Computed values

MoCl5 adsorbed on a full inhibitor layer of aniline (bound by aniline → C6H6N* + ½ H2; 3.7 per nm²), less one molecule per cell, on Cu(110) (clean surface) (1.08 nm² cell, gas at 10 Pa) was studied in transition-state theory on optB88-vdW//r2SCAN+rVV10 (remark: not checked against measurements; with estimated vibrations), where its log10 of the equilibrium fractional coverage by the intact molecule at 400 °C, ignoring reactions equals 0.0. Within transition-state theory on optB88-vdW//r2SCAN+rVV10, the reaction MoCl5 → MoCl4* + Cl* at a full inhibitor layer of pinacolborane (bound by HBpin → BC6H12O2* + ½ H2; 2.6 per nm²) on bare Mo(110) (1.54 nm² cell, gas at 10 Pa) (remark: not checked against measurements; each molecule is taken to wait as the bound ion; from a constrained structure, not a true saddle; other bonds change too; the adsorbed precursor is ionized, so this holds only at about one per cell; the top may be a constrained point on the way into the layer; with estimated vibrations) is found to have a log10(r<sub>net</sub> / s⁻¹) per site at 250 °C, competing reactions neglected of -6.5, a log10(r<sub>net</sub> / s⁻¹) per site at 400 °C, competing reactions neglected of -2.3 and a log10(r<sub>net</sub> / s⁻¹) per site at 550 °C, competing reactions neglected of -0.4. The reaction Ru(cymene)(chd) → Ru(chd)* + cymene* (Ru(cymene)(chd) = (1,3-cyclohexadiene)(p-cymene)ruthenium) at a full inhibitor layer of acetic acid (bound by AcOH → C2H3O2* + ½ H2; 5.6 per nm²), less one molecule per cell, on bare TiN(100) (1.78 nm² cell, gas at 10 Pa) was studied in transition-state theory on r2SCAN+rVV10 (remark: not checked against measurements; from a constrained structure, not a true saddle; with estimated vibrations), where its base-10 logarithm of the Arrhenius A factor for reaction from the adsorbed precursor state in s⁻¹ at 250 °C equals 12.6 and its base-10 logarithm of the unimolecular rate constant from the adsorbed state in s⁻¹ at 250 °C equals -35.8. The reaction Ru(tmm)(CO)3 → Ru(tmm)(CO)3* (between the inhibitors; Ru(tmm)(CO)3 = tricarbonyl(trimethylenemethane)ruthenium) at a full inhibitor layer of (dimethylamino)dimethyl(octyl)silane (bound by SiMe2(nOct)(NMe2) → SiC12H28N* + ½ H2; 1.9 per nm²) on Ru(0001) (clean surface) (1.57 nm² cell, gas at 10 Pa) was studied in transition-state theory on r2SCAN+rVV10 (remark: not checked against measurements; from a constrained structure, not a true saddle; the top may be a constrained point on the way into the layer; with estimated vibrations), where its log10(r<sub>net</sub> / s⁻¹) per site at 150 °C, competing reactions neglected equals 2.1, its log10(r<sub>net</sub> / s⁻¹) per site at 250 °C, competing reactions neglected equals 1.4 and its log10(r<sub>net</sub> / s⁻¹) per site at 350 °C, competing reactions neglected equals 1.0. The reaction O-H* + Hf(OtBu)4 → O-Hf(OtBu)3* + tBuOH (Hf(OtBu)4 = tetrakis(tert-butoxo)hafnium) at a full inhibitor layer of (dimethylamino)trimethylsilane (bound by SiMe3(NMe2) + H* → SiC3H9* + C2H7N; 2.8 per nm²), less one molecule per cell, on a-SiO<sub>2</sub> with an OH site density of 4.1 sites/nm² (1.45 nm² cell, gas at 10 Pa) was studied in transition-state theory on optB88-vdW//r2SCAN+rVV10 (remark: not checked against measurements; one patch of a glass that a learned potential made; the slab has a lower form; with estimated vibrations), where its log10 of the rate coefficient for desorption of the gaseous product in s⁻¹ at 250 °C equals 12.6. The reaction CoCp(CO)2 → Co(CO)2* + C5H5* (CoCp(CO)2 = dicarbonyl(cyclopentadienyl)cobalt) at a full inhibitor layer of acetylacetone (enol) (bound by Hacac → C5H7O2* + ½ H2; 2.7 per nm²) on bare Co(0001) (1.47 nm² cell, gas at 10 Pa) was studied in transition-state theory on optB88-vdW//r2SCAN+rVV10 (remark: not checked against measurements; a higher saddle may lie on the way; an unconfirmed saddle; the inhibitors move aside, over an unknown barrier; with estimated vibrations), where its base-10 logarithm of the unimolecular rate constant from the adsorbed state in s⁻¹ at 250 °C equals -11.6. The reaction O-H* + HfCl4 → O-HfCl3* + HCl on GaN(0001) fully covered by OH and H<sub>2</sub>O in a 3:1 ratio, one per top Ga site (1.05 nm² cell) was studied in HSE06-D3(BJ)//r2SCAN+rVV10 (remark: not checked against measurements; other bonds change too; the polar slab has an unscreened field; the slab has a lower form), where its ΔE, separated reactants → adsorbed products equals -2.23 eV, its overall reaction energy, separated reactants to separated products equals -1.88 eV and its gaseous product desorption energy equals 0.35 eV. The reaction [C4H9S]* + Ru(tmm)(CO)3 → [C4H9S]Ru(tmm)(CO)2* + CO (Ru(tmm)(CO)3 = tricarbonyl(trimethylenemethane)ruthenium) at a full inhibitor layer of butanethiol (bound by BuSH + F* → C4H9S* + HF; 4.2 per nm²), less one molecule per cell, on a-HfO<sub>2</sub> surface covered with fluorine at 6.7 atoms/nm² (1.19 nm² cell) was studied in rev-vdW-DF2//r2SCAN+rVV10 (remark: not checked against measurements; an unconfirmed saddle; one patch of a glass that a learned potential made; the slab has a lower form), where its E<sub>TS</sub> − E(separated reactants) equals 1.31 eV and its barrier height measured from the adsorbed state equals 1.95 eV. The reaction PC8H19O3* → C8H18 + PHO3* at a full inhibitor layer of octylphosphonic acid (bound by OctPO3H2 → PC8H18O3* + ½ H2; 5.4 per nm²) on W(110) (clean surface) (1.48 nm² cell) was studied in optB88-vdW//r2SCAN+rVV10 (remark: r2SCAN+rVV10 missed its lab check on layers' densities and losses), where its energy barrier to reaction equals 1.92 eV. Within RPBE//r2SCAN+rVV10, the reaction HfCl4 → HfCl3* + Cl* on bare β-Mo2N(001) (1.44 nm² cell) (remark: not checked against measurements; its electronic state is in doubt; r2SCAN+rVV10's magnetism here may be an artefact; the product is barely a minimum; the slab has a lower form) is found to have a ΔE, separated reactants → adsorbed products of -0.61 eV. Within rev-vdW-DF2//r2SCAN+rVV10, the reaction Ge-H* + SiHCl3 → Ge-Cl* + SiH2Cl2 on Ge(100)-(2×1), with one H on each dimer atom (1.28 nm² cell) (remark: r2SCAN+rVV10 missed its lab check on barriers) is found to have a barrier height measured from the adsorbed state of 1.20 eV and an E<sub>TS</sub> − E(separated reactants) of 0.93 eV. The reaction Si-H* + RuCp2 → Si-Ru(C5H5)* + CpH (RuCp2 = bis(cyclopentadienyl)ruthenium) on β-Si3N4(0001) with 6.0 Si-H and 6.0 NH per nm² (1.50 nm² cell, gas at 10 Pa) was studied in transition-state theory on optB88-vdW//r2SCAN+rVV10 (remark: r2SCAN+rVV10 missed its lab check on sticking probabilities; a lower path may exist), where its k<sub>B</sub> T² d ln k/dT for the reaction from the adsorbed state at 250 °C equals 2.42 eV, its base-10 logarithm of the unimolecular rate constant from the adsorbed state in s⁻¹ at 250 °C equals -10.7, its log10 of the reverse rate constant in s⁻¹ at 250 °C equals 8.2 and its log10 of the reaction probability at 250 °C equals -21.4. Within RPBE//r2SCAN+rVV10, tricarbonyl(2,3-dimethylbutadiene)ruthenium adsorbed on bare cubic-phase TaN(100) with a distortion (1.54 nm² cell) (remark: not checked against measurements; a structure isn't fully relaxed; includes a rearrangement of the surface; its electronic state is in doubt; the adsorbed molecule has a nearly broken bond; the ideal slab's distortion is peculiar to this cell) is found to have a non-dissociative adsorption energy (negative if bound) of -0.73 eV. Within RPBE//r2SCAN+rVV10, the reaction O-H* + Mo(NMe2)4 → O-Mo(NMe2)3* + HNMe2 (Mo(NMe2)4 = tetrakis(dimethylamido)molybdenum) on model Ru native oxide: disordered RuO<sub>2</sub> overlayer on Ru(0001), 3.8 OH per nm² (1.57 nm² cell) (remark: r2SCAN+rVV10 missed its lab check on barriers; a lower path may exist; includes a change of the surface's moments; includes a rearrangement of the surface; its electronic state is in doubt; one patch of a glass that a learned potential made) is found to have a barrier height measured from the adsorbed state of -0.62 eV. Within transition-state theory on rev-vdW-DF2//r2SCAN+rVV10, the reaction O-H* + MoCl5 → O-MoCl4* + HCl at a full inhibitor layer of butanethiol (bound by BuSH + OH* → C4H9S* + H2O; 5.8 per nm²) on (0001) facet of hexagonal La<sub>2</sub>O<sub>3</sub> bearing 10.0 hydroxyl (OH) groups per square nanometer (1.20 nm² cell, gas at 10 Pa) (remark: not checked against measurements; from a constrained structure, not a true saddle; the slab has a lower form; the surface has many forms, and lower ones may exist; with estimated vibrations) is found to have a base-10 logarithm of the unimolecular rate constant from the adsorbed state in s⁻¹ at 400 °C of -24.1. The reaction Hf(NMe2)4 → Hf(NMe2)3* + NMe2* (Hf(NMe2)4 = tetrakis(dimethylamido)hafnium) at a full inhibitor layer of pyridine (bound by pyridine → C5H4N* + ½ H2; 4.2 per nm²), less one molecule per cell, on Pt(111) (clean surface) (1.67 nm² cell) was studied in optB88-vdW//r2SCAN+rVV10 (remark: not checked against measurements), where its ΔE, separated reactants → adsorbed products equals 0.97 eV.